Computed values

crystal & system & method & remark & Zn 1s BE shift (initial state only) vs. mean Zn BE of the defect-free film [eV] & initial-state contribution to the Zn 1s binding energy shift, referenced to the same atom with no defect present [eV] \\
\hline
amorphous In-Ga-Zn oxide (In:Ga:Zn = 1:3:6) & Zn atom (bonded to 4 O; to 5 O without the defect; 3.85 Å from the defect) at an O vacancy (charge 0; the missing O was bonded to 1 Ga and 3 Zn; nearest metals Zn at 1.4 Å, Ga at 1.6 Å, Zn at 2.4 Å, Zn at 2.6 Å and Zn at 3.3 Å) & r2SCAN & not checked against measurements; a learned potential made the glass; includes a lasting rearrangement of the glass; with the core hole its sign may differ & -0.15 & 0.01 \\
amorphous indium-zinc oxide (1:5 In:Zn) & Zn atom (bonded to 4 O; 3.84 Å from the defect) (the lower in shift of 2 such) at interstitial H (charge -1; as a hydroxyl; nearest metals Zn at 2.0 Å, Zn at 2.3 Å, Zn at 2.5 Å, Zn at 2.5 Å and Zn at 2.8 Å) & r2SCAN & not checked against measurements; a learned potential made the glass; it may ionize in a larger cell; metals trap two of the electrons, and in HSE06 such forms are almost never as stable as charge +1; without the cell's charged background, about 0.2 eV higher per unit of positive charge; with the core hole its sign may differ & 0.09 & 0.28 \\